Within PBE0-D3(BJ)/SMD//B3LYP-D4 with 12 explicit outer waters, the aqueous equilibrium [Zr(OH)4(H2O)2] + H2NSO3⁻ + H⁺ ⇌ [Zr(H2NSO3)(OH)3(H2O)3] (ligand, in any protonation state: sulfamate) (remark: not checked against measurements, and ωB97M-V/SMD's mean absolute error on binding constants is 1.8 log units) is found to have a base-10 logarithm of the equilibrium constant at 25 °C of 4.7.